DFT results

Calculations on LiNiOS (space group R3m) with PBE yield a volume of 11.6 Å^3/atom.
Calculations on W2MoS5Se (space group Cm) with r2SCAN+D3(BJ) yield a volume of 18.4 Å^3/atom.